{"formula": "cubic ordered In₀.₇₅Al₀.₂₅As", "sg": "No. 215", "case": "Gd_Al defect, alloy with ordered site occupancies", "xc": "DFT-HSE06", "nearest-neighbor Gd-As distance (charge state 0) [Å]": 2.78, "displacement of Gd from the lattice site in charge state 0 [Å]": 0.03}